{"formula": "a-GaZnO (Ga:Zn = 1:1)", "case": "Zn atom (bonded to 4 O; 3.78 Å from the defect) at an O vacancy with one H 4.0 Å away (charge -1; as H on metal; the missing O was bonded to 2 Ga and 2 Zn; the metals nearest to the vacant site are Ga at 1.3 Å, Zn at 1.8 Å, Zn at 2.1 Å, Zn at 3.2 Å and Zn at 3.4 Å)", "xc": "DFT-r2SCAN", "remark": "such values missed their lab check; a learned potential made the glass; metals trap two of the electrons", "⁶⁷Zn NQCC (C_Q) [MHz]": 17.0, "asymmetry parameter of the nuclear quadrupole interaction": 0.70}